- Li₂BaGeS₄ (I4̄2m): DFT (r2SCAN) calculated minimum direct energy gap 2.58 eV; vs expt.: band gap 3.66 eV (tetragonal)
- Sc₂NiSi (Fm3̄m), (111) face, no spin: r²SCAN+rVV10 (remark: perhaps lowered by a distortion) surface formation energy 1.5 J m-2
- PbGa₂Te₄ (Cccm): r²SCAN+rVV10 ΔHf -0.4 eV per atom
- NbCoSi (Pnma): r²SCAN+rVV10 total magnetic moment per atom 0.0 μB/atom